Computed values

Within DD-RSH-CAM, AuSeCl in P-1 is found to have a computed band gap Eg of 1.35 eV.

GaAlBAs₃ in P3m1 ((0001) in-plane biaxial strain of -3%) was studied in LC-ωPBE, where its computed band gap Eg equals 5.47 eV.